{"formula": "monoclinic La₃NiZn", "sg": "C2/m", "xc": "r2SCAN meta-GGA", "Re εr at 633 nm wavelength": -6.2, "ε″(633 nm)": 25}